compound & system & functional & electron affinity (EA) [eV] \\
\hline
ZnSnO₃ (zinc metastannate) & slab model of the (001) surface, film thickness ~12 Å & PBE & 6.36 \\
LiO₄Br & Cl_Br center in a sheet, substitution level 1/4 & PBEsol & 4.85 \\